* Pb2TeSeO6 (Pm, no. 6), uniaxially strained by -3% along [010]: DFT (PBEsol) mean transverse strain 0.861 %
* CaCuP (P6_3/mmc, no. 194), uniaxially strained by +3% along [0001]: DFT (r2SCAN) mean transverse strain -0.440 %
* GeSi7C8 (P3m1, no. 156), uniaxially strained by -1% along [0001]: DFT (r2SCAN) mean transverse strain 0.088 %
* Li2TaNbO6 (R3), -0.8% uniaxial strain along [0001]: DFT (PBE) mean transverse strain 0.213 %